Simulation summary

| compound | space group | system | theory | remark | result |
|---|---|---|---|---|---|
| VPdGa intermetallic | P-62m, #189 | - | LAK | - | density of states within about 0.2 eV of the Fermi energy 0.667 states/eV per atom; spin polarization near the Fermi level 55.33 %; maximum site-projected spin moment 1.741 Bohr magnetons |
| MgTiFe4 intermetallic | F-43m, #216 | - | DFT (PBEsol) | doubtful | density of states within about 0.2 eV of the Fermi energy 0.723 states/eV per atom; spin polarization near the Fermi level 22.93 %; Voigt–Reuss–Hill shear modulus 94.28 GPa; VRH-averaged elastic modulus E 237.7 GPa; C11 268.9 GPa; C12 113.4 GPa |
| Ti2Sn | I4/mmm | - | rev-vdW-DF2 | - | density of states within about 0.2 eV of the Fermi energy 1.175 states/eV per atom; mean Fermi velocity ⟨vF⟩ 1.941 10⁵ m/s |
| S1 Te1 Ti1 | P-3m1, #164 | (0001)-plane biaxial strain: -3% | DFT (LDA) | - | density of states within about 0.2 eV of the Fermi energy 0.531 states/eV per atom; energy relative to the unstrained structure 15.14 meV/atom; ⟨σ∥⟩ (tension positive) -3.958 GPa |
| La1 P1 Se1 Y1 | R3m, #160 | - | DFT (PBEsol) | - | density of states within about 0.2 eV of the Fermi energy 0.359 states/eV per atom; mean Fermi velocity ⟨vF⟩ 6.465 10⁵ m/s; Voigt–Reuss–Hill shear modulus 47.61 GPa; VRH-averaged elastic modulus E 119.8 GPa; C11 142.8 GPa; C12 41.83 GPa |
| C4 Ge1 Si3 Sn2 | R3m, #160 | - | DFT (LDA) | - | density of states within about 0.2 eV of the Fermi energy 0.116 states/eV per atom |
| platinum fluoride (PtF3) | R-3c, #167 | - | TPSS | - | density of states within about 0.2 eV of the Fermi energy 0.656 states/eV per atom |
| Sn3S5Se | P3m1 | on the lattice of V3S5Se | DFT (PBEsol) | - | density of states within about 0.2 eV of the Fermi energy 0.367 states/eV per atom |
| copper mercury lead sulfide (Cu2HgPbS4) | I-42m, #121 | +2% biaxial strain in (001), no Poisson relaxation | DFT (PBEsol) | - | density of states within about 0.2 eV of the Fermi energy 0.337 states/eV per atom; energy relative to the unstrained structure 7.533 meV/atom; ⟨σ∥⟩ (tension positive) 2.631 GPa |
| titanium platinum phosphide (TiPt5P) | P4/mmm, #123 | shear strain of +2.25% between the [110] and [001] directions | DFT (PBEsol) | - | density of states within about 0.2 eV of the Fermi energy 0.602 states/eV per atom; energy relative to the unstrained structure 1.554 meV/atom; τ 1.483 GPa |
| niobium tungsten silicide (NbWSi) | Fmmm, #69 | - | DFT (LDA) | - | density of states within about 0.2 eV of the Fermi energy 0.803 states/eV per atom |
| zirconium nickel silicide (ZrNi2Si2) | I4/mmm, #139 | -0.75% strain applied along the [001] axis | MS1 | - | density of states within about 0.2 eV of the Fermi energy 0.516 states/eV per atom; energy relative to the unstrained structure 0.304 meV/atom; σ_uniaxial (tensile > 0) -1.270 GPa |
| LiHfCu4 | F-43m | - | LAK | - | density of states within about 0.2 eV of the Fermi energy 0.523 states/eV per atom |
| cadmium vanadium gallium carbide (CdV4GaC2) | P-6m2, #187 | - | DFT (r2SCAN) | - | density of states within about 0.2 eV of the Fermi energy 0.490 states/eV per atom |
| L10 NiPd | - | - | hybrid DFT (HSE06) | - | density of states within about 0.2 eV of the Fermi energy 0.377 states/eV per atom; spin polarization near the Fermi level -53.63 %; maximum site-projected spin moment 1.323 Bohr magnetons |
| AuRhIn2 | P4/mmm | - | DFT (PBEsol) | - | density of states within about 0.2 eV of the Fermi energy 0.452 states/eV per atom; mean Fermi velocity ⟨vF⟩ 6.771 10⁵ m/s; free-carrier plasma energy averaged over all directions 6.333 eV; in-plane Drude plasma frequency 6.612 eV; ωp ∥ c 5.734 eV; directionally averaged resistivity–mean free path product 9.982 10⁻¹⁶ Ω m² |
| gold copper tin antimonide (Au2Cu2SnSb) | I4mm, #107 | +2% biaxial strain in (001), no Poisson relaxation | r²SCAN-L | - | density of states within about 0.2 eV of the Fermi energy 0.305 states/eV per atom |
| MgTi2Mo intermetallic | P4/mmm, #123 | - | DFT (PBEsol) | - | density of states within about 0.2 eV of the Fermi energy 1.055 states/eV per atom; mean Fermi velocity ⟨vF⟩ 2.607 10⁵ m/s; Voigt–Reuss–Hill shear modulus 36.33 GPa; VRH-averaged elastic modulus E 96.87 GPa; C11 206.2 GPa; C12 86.94 GPa |
| D022 VAl3 | - | shear strain of +6.75% between the [100] and [001] directions | vdW-DF-cx | - | density of states within about 0.2 eV of the Fermi energy 0.251 states/eV per atom; mean Fermi velocity ⟨vF⟩ 1.999 10⁵ m/s; energy relative to the unstrained structure 22.54 meV/atom; τ 7.335 GPa |
| MoSi2-type Ti2Pd | - | - | MS-B86bl | - | density of states within about 0.2 eV of the Fermi energy 0.595 states/eV per atom; mean Fermi velocity ⟨vF⟩ 4.379 10⁵ m/s |
| Hf2Nb2CN3 | Pmmm | - | OFR2 | - | density of states within about 0.2 eV of the Fermi energy 0.378 states/eV per atom |
| tungsten boride (W2B) | I4/mcm, #140 | (110)-plane biaxial strain: -1.5% | DFT (PBEsol) | - | density of states within about 0.2 eV of the Fermi energy 0.565 states/eV per atom; energy relative to the unstrained structure 11.13 meV/atom; ⟨σ∥⟩ (tension positive) -10.31 GPa |
| YCoSn2 intermetallic | Cmcm, #63 | - | DFT (LDA) | - | density of states within about 0.2 eV of the Fermi energy 0.518 states/eV per atom |
| Nb2Mo3Al intermetallic | R-3m, #166 | - | DFT (PBEsol) | - | density of states within about 0.2 eV of the Fermi energy 0.488 states/eV per atom; Voigt–Reuss–Hill shear modulus 88.18 GPa; VRH-averaged elastic modulus E 232.7 GPa; C11 355.7 GPa; C12 199.0 GPa; C13 118.9 GPa |
| SiP | I4mm | on the lattice of GeP | mBEEF | - | density of states within about 0.2 eV of the Fermi energy 0.198 states/eV per atom; mean Fermi velocity ⟨vF⟩ 14.64 10⁵ m/s |
| cesium zinc fluoride (Cs2ZnF5) | P4/mmm, #123 | (001)-plane biaxial strain: -2% | MS-PBEl | doubtful: the average over energy may be far from the value at the Fermi level itself, and can even change the other way | density of states within about 0.2 eV of the Fermi energy 0.875 states/eV per atom |
| Hf5Cd intermetallic | P4/mmm, #123 | uniaxial strain ∥ [100]: +2%, transverse dimensions constant | r²SCAN+SOC | - | density of states within about 0.2 eV of the Fermi energy 1.096 states/eV per atom; energy relative to the unstrained structure 4.687 meV/atom; σ_uniaxial (tensile > 0) 3.378 GPa |
| C1 N3 Nb2 Ti2 | Pm, #6 | - | optB88-vdW | - | density of states within about 0.2 eV of the Fermi energy 0.685 states/eV per atom |
| vanadium tungsten carbide (V5WC3) | P3m1, #156 | cell parameters taken from Nb5WC3 | DFT (r2SCAN) | doubtful: a control may not isolate what it is meant to, or may not be quite as described | density of states within about 0.2 eV of the Fermi energy 0.690 states/eV per atom |
| Sc4Co intermetallic | I4/m, #87 | +1% biaxial strain in (100), no Poisson relaxation | DFT (r2SCAN) | - | density of states within about 0.2 eV of the Fermi energy 1.101 states/eV per atom; energy relative to the unstrained structure 2.035 meV/atom; ⟨σ∥⟩ (tension positive) 1.540 GPa |
| WZrGe2 | P-6m2 | on the lattice of WTiGe2 | r²SCAN+SOC | doubtful | density of states within about 0.2 eV of the Fermi energy 0.470 states/eV per atom |
| C1 Hf3 P2 | Immm, #71 | - | optB86b-vdW | - | density of states within about 0.2 eV of the Fermi energy 0.352 states/eV per atom |